DFT results

At the PBE level, substitutional C on the P site (site 6 of 6) in monoclinic AlGa3B2P6 (Pm) (8.33% C substitution) shows a unit-cell parameter a of 6.365 Å, a b-axis lattice constant of 3.524 Å, a unit cell dimension c of 8.963 Å, an average of the 4 shortest interatomic distances from the doping site of 1.893 Å and a ΔV_atom/V_atom of -4.332 %.
According to PBEsol, LiCo2 (P63/mmc) has a unit-cell parameter a of 4.670 Å and a unit cell dimension c of 7.545 Å.
According to LDA, titanium(III) nitride has a unit-cell parameter a of 4.176 Å, a calculated density of 5.641 g cm⁻³, a mean nearest-neighbor separation of 2.088 Å and a closest atom–atom distance of 2.088 Å. In the lab, it shows a = 4.24 Å (cubic, 298 K) and a density of 5.39 g/cm³ (B1, 298 K, composition about TiN0.97).
According to PBE, trigonal AlB2P3 (P3m1) has a unit-cell parameter a of 3.415 Å and a unit cell dimension c of 8.643 Å.